| formula | space group | theory | maximum IR mode intensity calculated with HSE06 [km/mol per formula unit] | ΣI_IR/V (all modes, HSE06) [km/mol per Å³] | strongest IR line intensity normalized to the sum of all IR intensities, calculated with HSE06 [%] | highest Γ-point phonon frequency without LO–TO splitting (HSE06) [1/cm] |
|---|---|---|---|---|---|---|
| Ag₇MgAl₇RuF₃₂ | P1 | HSE | 1480 | 23.46 | 10 | 707 |